Computed values

crystal; system; functional; remark; result
hydroxylated (-111) face of monoclinic-phase HfO2 with singly coordinated OH at 2.3 nm⁻² and bridging OH at 2.3 nm⁻²; band of the O-H stretch of OH bonded to two Hf (one mode per cell) at the reacting site after the step O-H* + RuCp2 → O-Ru(C5H5)* + CpH, A_cell = 1.3 nm²; r2SCAN+rVV10; the product may have lower forms; "mean bond distance of the stretching bonds 0.964 angstrom; Cartesian force constant of the bonded pair projected onto the bond axis 47.9 eV/Å²"
otherwise H-terminated Si(110); "band of the symmetric B-Cl stretch of Cl bonded to B (mixed with the Si-B stretch of B bonded to two Cl and Si; the higher in wavenumber of 2 such; one mode per cell) at the reacting site after the step BCl3(g) → BCl2* + Cl* (at two bonded surface atoms (bare Si and bare Si)), A_cell = 1.3 nm²"; r2SCAN+rVV10; the product may have lower forms; "mean bond distance of the stretching bonds 1.749 angstrom; Cartesian force constant of the bonded pair projected onto the bond axis 17.1 eV/Å²; proportion of the band due to the named motion 53 %"
alpha-cristobalite SiO2 (101) surface carrying 4.9 × 10¹⁴ single silanols/cm²; "band of the Si-O stretch of OH bonded to Si (mixed with the bend of OH bonded to Si; motion of the slab's own bonds; 6 modes per cell) at the reacting site before the step O-H* + Mo(NMe2)4 → O-Mo(NMe2)3* + HNMe2, A_cell = 1.6 nm²"; r2SCAN+rVV10; -; "mean bond distance of the stretching bonds 1.630 angstrom; Cartesian force constant of the bonded pair projected onto the bond axis 26.3 eV/Å²; proportion of the band due to the named motion 54 %"
β-Si3N4(0001) with 6.0 NH2/nm² and 6.0 NH/nm²; band of the antisymmetric Si-O stretch of O bonded to C and Si (one mode per cell) at the reacting site after the step N-H* + SiPh(OMe)3 → N-SiPh(OMe)2* + MeOH, A_cell = 1.5 nm²; GGA-PBEsol; the product may have lower forms; mean bond distance of the stretching bonds 1.659 angstrom
bare (110)-oriented Mo; "band of the C-C stretch of CH3 bonded to C (mixed with the rock of CH2 bonded to C and Ru; the higher in wavenumber of 2 such; one mode per cell) at the reacting site after the step Ru(dmbd)(CO)3 → Ru(dmbd)(CO)2* + CO* (dmbd = 2,3-dimethylbutadiene), A_cell = 1.1 nm²"; rev-vdW-DF2; the product may have lower forms; mean bond distance of the stretching bonds 1.503 angstrom
AlN(10-10), with one NH2 on each top Al and one H on each top N; "band of the Hf-N stretch of NH2 bonded to Hf (mixed with the antisymmetric Al-N stretch of NH bonded to three Al; one mode per cell) at the reacting site before the step N-H* + N-Hf(NH2)3* → (N)2Hf(NH2)2* + NH3 (earlier: HfCl4 binds at N-H and loses Cl as HCl, then NH3 replaces the grafted group's Cl with NH2, releasing HCl (three times)), 0.9 nm² cell"; GGA-PBEsol; another conformer than in r2SCAN+rVV10; mean bond distance of the stretching bonds 2.063 angstrom
a-InGaZnO4 (6.9 OH/nm²); band of the O-H stretch of OH bonded to Ga (one mode per cell) at the reacting site after the step O-SiH3* + H2O → O-SiH2(OH)* + H2 (earlier: SiH3(NiPr2) binds at O-H and loses NiPr2 as HNiPr2), A_cell = 1.2 nm²; r2SCAN+rVV10; "one small patch, and a learned potential made the glass; the product may have lower forms"; "mean bond distance of the stretching bonds 0.963 angstrom; Cartesian force constant of the bonded pair projected onto the bond axis 49.8 eV/Å²"
bare (0001)-oriented Ru; "band of the C-H stretch of CH3 bonded to N (the highest in wavenumber of 7 such; 2 modes per cell) at the reacting site after the step Ta(NMe2)5 → Ta(NMe2)4* + NMe2*, A_cell = 1.0 nm²"; rev-vdW-DF2; the product may have lower forms; mean bond distance of the stretching bonds 1.092 angstrom
hydroxylated α-Al2O3(0001) (15.3 bridging OH/nm²); "band of the Hf-O stretch of OH bonded to Hf (mixed with the motion of the slab's own bonds; 3 modes per cell) at the reacting site before the step O-H* + O-Hf(OH)3* → (O)2Hf(OH)2* + H2O (earlier: HfCl4 binds at O-H and loses Cl as HCl, then H2O replaces the grafted group's Cl with OH, releasing HCl (three times)), A_cell = 1.4 nm²"; r2SCAN+rVV10; -; "mean bond distance of the stretching bonds 1.998 angstrom; Cartesian force constant of the bonded pair projected onto the bond axis 16.1 eV/Å²"
Ge(100)-(2×1), with one H on each dimer atom; band of the antisymmetric C-H stretch of CH3 bonded to N (one mode per cell) at the reacting site after the step Ge-H* + Hf(NEtMe)4 → Ge-NEtMe* + HfH(NEtMe)3, 1.3 nm² cell; r2SCAN+rVV10; the product may have lower forms; "mean bond distance of the stretching bonds 1.094 angstrom; Cartesian force constant of the bonded pair projected onto the bond axis 29.4 eV/Å²"
bare Cu2O(111); band of the antisymmetric Cu-O stretch of O bonded to three Cu and Hf (one mode per cell) at the reacting site after the step HfCl4 → HfCl3* + Cl*, A_cell = 1.2 nm²; r2SCAN+rVV10; "another termination may be more stable; the product may have lower forms"; "mean bond distance of the stretching bonds 1.858 angstrom; Cartesian force constant of the bonded pair projected onto the bond axis 10.2 eV/Å²"